Simulation summary

Task: estimate the HSE06 hybrid DFT result for C₆O₂N₄F₆ (space group P2₁/c).
Answer: calculated smallest direct band-gap energy E_g,dir 5.53 eV

Q: What does r²SCAN+rVV10, with independent particles give for Sc₂BiTe (space group Pbcm) (gap: HSE06)?
A: The absorber thickness for OD = 3 at λ = 193 nm is 53 nm, the n (film, λ = 193 nm) is 1.52 and the thin-film extinction coefficient (k) at λ = 193 nm is 2.07.

Q: What does r2SCAN meta-GGA give for Fe₁₀GaB₃ (space group Fm-3m)?
A: The max. atomic moment is 2.57 μ_B, the magnetisation μ_0M is 1.83 T, the unsigned degree of spin polarisation at E_F is 26 % and the E(lowest non-FM order) − E(FM) is 163 meV per magnetic atom.

Task: estimate the r2SCAN meta-GGA result for the (11-22) face of Sr₃CrS₅ (space group P6₃/mcm).
Answer: surface energy 0.61 J/m²

Q: What does r2SCAN meta-GGA give for Hf₃Nb₂B₆ (space group Cmmm)?
A: The energy relative to the most stable decomposition products is 5 meV atom⁻¹ and the electronic density of states at the Fermi level N(E_F) is 0.28 per eV per atom.

Q: What does HSE06, with r²SCAN's spin-orbit correction give for calcite-type gallium borate (space group R-3c)?
A: The calculated absorber energy bandgap (E_g) in the photodiode is 6.25 eV.

Task: estimate the r2SCAN meta-GGA result for CaGdPd₂As₂ (space group Pmn2₁).
Answer: density 7.85 g/cc, energy relative to the most stable decomposition products 19 meV atom⁻¹, cohesion energy 4.50 eV atom⁻¹ and electronic density of states at the Fermi level N(E_F) 0.40 per eV per atom

Task: estimate the r2SCAN meta-GGA result for CdZn₂Te₃ (space group Imm2).
Answer: B_0 47 GPa

Task: estimate the r2SCAN meta-GGA result for Mn3Fe3(PO4)4 (space group P21).
Answer: density 3.86 g/cc, energy relative to the most stable decomposition products 26 meV atom⁻¹ and cohesion energy 5.31 eV atom⁻¹

Q: What does r2SCAN meta-GGA give for Mg₂CdZnS₄ (space group Pmn2₁)?
A: The shear modulus is 22 GPa and the Young's modulus is 60 GPa.

Task: estimate the r2SCAN meta-GGA result for the (10-1) face of NaAu₄Ga₂ (space group P2₁/c).
Answer: E_vac − E_F 3.60 eV

Task: estimate the derived from AMSET without the carriers' screening of phonons (r²SCAN's bands fitted to HSE06's, with spin-orbit coupling), and from the phonons' Boltzmann equation (r²SCAN+rVV10) result for rocksalt barium polonide.
Answer: zT_max (n-type, 300 K, calculated κ_lat) 0.0292

Q: What does the Boltzmann equation for a metal (r²SCAN, scaled by Ziman's formula, with PBEsol's spin-orbit correction) give for Sc₂SnTe (space group R-3m)?
A: The electrical resistivity due to phonon scattering at 77 K in the Ziman approximation, using r2SCAN with any correction for spin-orbit interaction is 3.59 μΩ cm.

Task: estimate the r2SCAN meta-GGA result for Y2SiTe (space group I41/amd).
Answer: shear modulus 42 GPa and Young's modulus 104 GPa

Q: What does r2SCAN meta-GGA give for Y₅Co₁₉P₁₂ (space group P-62m)?
A: The ΔE_f is -0.83 eV atom⁻¹.

Task: estimate the Boltzmann equation in r²SCAN result for Zn2HfO4 (space group C2/m).
Answer: relative coherence contribution to the lattice thermal conductivity at 300 K (BTE, r2SCAN) 2.03 %, ratio of maximum to minimum directional lattice thermal conductivity at 300 K from the Boltzmann transport equation with the r2SCAN functional 2.10, κ_lat along the lowest-conductivity axis (T = 300 K, BTE, r²SCAN) 8.01 W/m-K, mean phonon Γ/ω at 300 K (r2SCAN BTE) 2.21 % and lattice thermal conductivity (κ_xx + κ_yy + κ_zz)/3 at 300 K (r2SCAN, BTE) 12.36 W/m-K

Task: estimate the r²SCAN+rVV10 result for Th₄C₃ (space group R-3m).
Answer: max. atomic moment 0.04 μ_B and unsigned degree of spin polarisation at E_F 17 %

Q: What does r2SCAN meta-GGA give for HfAs (space group P213)?
A: The B_0 is 140 GPa.

Q: What does a fit to the RPA's screening (on r²SCAN's bands) give for theta-alumina?
A: The inverse screening length μ is 1.47 Å⁻¹.

Task: estimate the r2SCAN meta-GGA result for Ga₂AlAsTe₃ (space group Cm).
Answer: B_0 40 GPa

Q: What does r²SCAN+U give for Li₃CrV₄O₈ (space group C2/m)?
A: The volume is 9.1 Å³/atom.

Q: What does Meep, on r²SCAN with the gap of HSE06 give for thallium(I) arsenate (space group P6₃)?
A: The metalens zone efficiency at 365 nm is 82.7 %.

Task: estimate the r2SCAN meta-GGA result for Sr₄Nb₅O₁₅ (space group C2/m).
Answer: B_0 196 GPa

Q: What does an independent-particle absorption spectrum (r²SCAN+U, shifted to HSE06's gap) give for Sr₂V₃O₉ (space group Cc) (gap: HSE06, wavelength: 270, thickness: 500)?
A: The calculated absorption onset offset E_onset − E_g is 0.92 eV, the index of refraction at 270 nm is 2.38 and the birefringence at a wavelength of 270 nm is 0.253.

Q: What does r2SCAN meta-GGA give for the (20-21) face of ScCuSi (space group P-62m)?
A: The E_vac − E_F is 4.05 eV.

Q: What does r²SCAN with the coupling to phonons give for PtAg₃ (space group Pm-3m)?
A: The γ (r2SCAN) is 3.35 mJ/(mol K²).

Q: What does Ziman's formula (on r²SCAN's electron-phonon coupling, with PBEsol's spin-orbit correction) give for La₅GeTe₄ (space group I4/m)?
A: The temperature coefficient of the phonon-limited resistivity at 300 K (r2SCAN, with any spin-orbit correction) is 0.346 % per K.

Task: estimate the r²SCAN+rVV10 result for Mg2ZnTe3 (space group Imm2).
Answer: B_0 42 GPa

Q: What does an optimally tuned hybrid with spin-orbit coupling give for zinc hydrazinecarboxylate (space group Pc)?
A: The calculated bandgap energy is 8.82 eV.

Q: What does r²SCAN+rVV10 give for K₂Pd₃Se₄ (space group Fddd)?
A: The phononic thermal conductivity κ_ph parallel to the crystallographic a axis at 300 K from the BTE at the r2SCAN level is 1.48 W/m-K, the lattice contribution to the thermal conductivity along b at 300 K (Boltzmann transport, r2SCAN meta-GGA) is 1.50 W/m-K, the κ_L,c(300 K) from DFT (r2SCAN) + phonon BTE is 0.44 W/m-K, the phonon mean-free-path at a normalised accumulated thermal conductivity of 0.5 at 300 K (Peierls–Boltzmann equation, r²SCAN) is 11.3 nm, the isotope-pure κ_ph at T = 300 K, averaged over directions (BTE, r2SCAN) is 1.15 W/m-K and the Γ_4ph/Γ_total of heat-carrying phonons at 300 K (r2SCAN, BTE) is 15.5 %.

Task: estimate the r2SCAN meta-GGA result for calcium selenite (space group P2₁/c).
Answer: lattice contribution to the thermal conductivity at 300 K, maximized over direction (Boltzmann equation, r2SCAN functional) 3.39 W/m-K

Task: estimate the Boltzmann equation in r²SCAN result for monoclinic gallium(III) sulfide.
Answer: wave-like tunneling fraction of the lattice thermal conductivity at 300 K calculated with r2SCAN 1.19 %, ratio of maximum to minimum directional lattice thermal conductivity at 300 K from the Boltzmann transport equation with the r2SCAN functional 1.70, κ_lat along the lowest-conductivity axis (T = 300 K, BTE, r²SCAN) 6.29 W/m-K, r2SCAN average phonon linewidth-to-frequency ratio at 300 K 1.0 % and lattice thermal conductivity (κ_xx + κ_yy + κ_zz)/3 at 300 K (r2SCAN, BTE) 7.90 W/m-K